Simulation summary

crystal; symmetry; case; method; remark; result
trigonal NbZrHfS6; P3m1, #156; +2.4% [1-100]/[11-20] shear strain; PBE+D3(BJ); -; "nearest-neighbor distance averaged over all atoms 2.512 Å; shortest center-to-vertex distance in the Hf coordination polyhedron 2.511 Å; longest Hf–X distance (X = first-shell neighbor) 2.530 Å"
ZrTiO4; I-4m2; -1.6% biaxial strain in the (001) plane; rigid-ion Morse (force field); -; "strain energy 8.490 meV/atom; avg. in-plane stress (+ = tension) -6.681 GPa"
rhombohedral V4TaHf; R-3m, #166; -4.5% biaxial strain parallel to (11-20); DFT (PBE); doubtful; density of electronic states g(E) within roughly 0.4 eV on either side of the Fermi level 1.319 states/eV per atom
Ti2TaVSi4; Pmmm; +2.4% uniaxial strain along [100], other dimensions held; DFT (PBEsol); -; "density of electronic states g(E) within roughly 0.2 eV on either side of the Fermi level 0.610 states/eV per atom; strain energy 6.322 meV/atom; uniaxial stress σ (positive in tension) 5.984 GPa"
orthorhombic Ti3CaBa2O9; Amm2, #38; -; DFT (PBE); -; longest O–X distance (X = first-shell neighbor) 1.990 Å
orthorhombic Ge2N2O; Imm2, #44; -3% axial strain in the [010] direction; PBEsol+D3(BJ); -; "strain energy 5.415 meV/atom; uniaxial stress σ (positive in tension) -3.991 GPa"
trigonal Zn6SSe5; P3m1, #156; -; Stillinger-Weber (force field); without LO-TO splitting; top zone-centre optical mode 438 cm-1
trigonal HgCdAsCl; P3m1, #156; -; AM05; -; volume per atom 30.2 A^3/atom